Simulation summary

[DD-r2SCANH] PbBiO2F (space group No. 11), under uniaxial strain of +1.5% in the [001] direction: calculated smallest direct gap = 4.199 eV